Calculated properties

HfO₂ (#29), N–N defect pair (NO–NO), charge -1, spin 1/2, on the O site with 3 Hf at a mean 2.10 Å and the O site with 4 Hf at a mean 2.18 Å, about C1 symmetry, nucleus: O with 3 Hf at 2.05 to 2.13 Å, 2.81 Å from the atom with the most spin
functional: HSE06 hybrid DFT
remark: this charge is never the stable one; the electron may be partly the host's own
smallest-magnitude principal value of the ¹⁷O hyperfine tensor: -5.20 MHz
¹⁷O HFC principal value A_ii (second largest in magnitude): -5.30 MHz
¹⁷O HFC principal value A_ii (greatest in magnitude): -17.4 MHz
core contribution to the ¹⁷O Fermi contact term: 3.12 MHz